First-principles data

Ba-Mg-Zn compound BaMg2Zn2 (C2/m, monoclinic); r2SCAN meta-GGA; volume: 27.3 Å³ per atom
cesium iridium oxide Cs4IrO4 (I4/m, tetragonal); r2SCAN+rVV10; Ir–O nearest-neighbor distance: 1.92 Å; Cs–O nearest-neighbor distance: 2.85 Å
thallium silver protactinium selenide Tl3Ag2PaSe6 (C2/m, monoclinic); r2SCAN+rVV10; reflectance at 450 nm: 31 %; reflectance at 550 nm: 32 %; reflectance at 633 nm: 37 %; reflectance at 650 nm: 37 %
Ti-Mn-Ga compound Ti8MnGa2 (Immm, orthorhombic); r2SCAN meta-GGA; Ti 3d PDOS at E_F (states/eV/Ti atom): 0.68; Mn 3d PDOS at E_F (states/eV/Mn atom): 0.26; Ga 4s PDOS at E_F (states/eV/Ga atom): 0.006; Ga 4p PDOS at E_F (states/eV/Ga atom): 0.13
BrCaMgP (R-3m, rhombohedral); r2SCAN+rVV10; volume: 25.4 Å³ per atom
strontium nickel zinc arsenide Sr2NiZn2As3 (P6_3/mmc, hexagonal); r2SCAN meta-GGA; formation enthalpy: -0.83 eV/atom
Ba2MnPuS5 (Cmc21); r2SCAN+rVV10; E above hull: 12 meV/atom; cohesive energy of the solid: 4.98 eV/atom; ρ_calc: 5.20 g/cc; ΔE_f with SOC: -1.992 eV/atom
LiO4SiY (Pnma, orthorhombic); HSE06 hybrid DFT; theoretical electronic band gap: 6.64 eV
CH4LiN3 (P2_1/c, monoclinic); r2SCAN+rVV10; elastic constant C46: 4.2 GPa
protactinium vanadium oxide Pa2VO6 (Pnnm, orthorhombic); r2SCAN meta-GGA; electron band mass: 19.00 m₀
C12H26N8O10Pt (P-1); r2SCAN+rVV10; elastic constant C45: 1.2 GPa; elastic constant C46: -1.1 GPa; elastic constant C56: 0.0 GPa
Ba-Sr-Au compound BaSrAu3 (Cmcm, orthorhombic); r2SCAN meta-GGA; elastic constant C11: 55.4 GPa; elastic constant C12: 30.7 GPa; elastic constant C13: 34.6 GPa; elastic constant C22: 79.9 GPa; elastic constant C23: 47.5 GPa; elastic constant C33: 75.4 GPa
Sr-Pt-Zn compound Sr5Pt2Zn5 (C2/m, monoclinic); r2SCAN meta-GGA; hyperbolic spectral bandwidth Δ(ħω): 0.00 eV; mean imaginary dielectric constant ε₂ due to interband transitions at wavelengths of 800 to 2500 nm: 36
nickel tin fluoride NiSnF6 (R-3, rhombohedral); r2SCAN+U; E above hull: 0.0 meV/atom; ρ_calc: 4.67 g/cc; ΔE_f with SOC: -2.583 eV/atom
lithium thallium silver bromide LiTlAgBr3 (P2_1/m, monoclinic); r2SCAN+rVV10; ΔE(VB1–VB2): 0.00 eV
MnRhVSe4 (P1); r2SCAN meta-GGA; shear modulus of elasticity: 33.8 GPa; tensile modulus: 86.1 GPa; Poisson coefficient: 0.27; ρ_calc: 6.26 g/cc; bulk modulus (K): 61.8 GPa; elastic anisotropy index Aᵁ: 0.50
C10H16ClN (P21); r2SCAN+rVV10; volume: 9.6 Å³ per atom
nickel manganese telluride NiMn2Te4 (C2/m, monoclinic); r2SCAN meta-GGA; theoretical band gap in the presence of spin-orbit coupling: 0.00 eV
NaCa2VF8 (Cmmm); HSE06 hybrid DFT; theoretical electronic band gap: 3.63 eV
strontium bismuth vanadium oxide SrBiVO5 (P-1, triclinic); r2SCAN meta-GGA; theoretical electronic band gap: 3.17 eV
As2PSn2Sr2 (C2/m, monoclinic); r2SCAN+rVV10; shear modulus of elasticity: 20.8 GPa; tensile modulus: 54.2 GPa; Poisson coefficient: 0.30; ρ_calc: 4.87 g/cc; bulk modulus (K): 45.6 GPa; elastic anisotropy index Aᵁ: 1.1
Y-Pd-Au-In compound Y3PdAu2In3 (P-62m, hexagonal); r2SCAN meta-GGA; Pd–In nearest-neighbor distance: 2.77 Å; Au–In nearest-neighbor distance: 2.93 Å; Y–Au nearest-neighbor distance: 3.05 Å
Ho-Tl compound Ho3Tl5 (Cmcm, orthorhombic); r2SCAN meta-GGA; imaginary part of the dielectric constant due to interband transitions at 0.5 eV: 83; imaginary part of the dielectric constant due to interband transitions at 0.75 eV: 52; imaginary part of the dielectric constant due to interband transitions at 1 eV: 46; imaginary part of the dielectric constant due to interband transitions at 1.25 eV: 37; imaginary part of the dielectric constant due to interband transitions at 1.5 eV: 31; imaginary part of the dielectric constant due to interband transitions at 2 eV: 21
MgAl2O4 (R3m); r2SCAN meta-GGA; Al 3p orbital occupancy per atom: 0.7; normalized first moment of the occupied Al 3p projected density of states about the VBM: -3.57 eV; O 2p orbital occupancy per atom: 5.3; normalized first moment of the occupied O 2p projected density of states about the VBM: -2.45 eV
potassium strontium mercury chloride K2SrHgCl6 (R3, rhombohedral); r2SCAN+rVV10; mean net atomic charge of K from Bader analysis: 0.87 e; mean net atomic charge of Sr from Bader analysis: 1.62 e; mean net atomic charge of Hg from Bader analysis: 0.99 e; mean net atomic charge of Cl from Bader analysis: -0.73 e
Hf2Cr2Si2C (C2/m); r2SCAN meta-GGA; net magnetic moment μ: 0.00 μ_B/atom
W-Co compound WCo (R-3m, rhombohedral); r2SCAN meta-GGA; volume: 12.9 Å³ per atom
iron platinum phosphide FePtP (P4/nmm, tetragonal); r2SCAN meta-GGA; volume: 13.1 Å³ per atom
CsGeH3 (Pnma, orthorhombic); r2SCAN + SOC; valence-band spin splitting Δ_v: 0.00 meV; VB spin-splitting coefficient α: 0.00 eV Å; conduction band spin-splitting energy: 0.00 meV; k-linear conduction-band spin-splitting coefficient: 0.00 eV Å
potassium gallium sulfide KGaS2 (C2/c, monoclinic); r2SCAN meta-GGA; theoretical electronic band gap: 3.21 eV
MoPt9In2 (P4/mmm); r2SCAN meta-GGA; fractional change in magnetic moment per fractional change in volume: 1.28; bulk modulus (K): 234 GPa
C4H4IN3 (Cmce, orthorhombic); r2SCAN+rVV10; m_e* (DOS): 2.7 m₀; N_C (300 K): 1.1e+20 cm^-3; energy separation to the next conduction band: 0.00 eV; valence-band hole effective mass: 8.7 m₀; m_h* (DOS): 13 m₀; effective density of states in the valence band at 300 K: 1.2e+21 cm^-3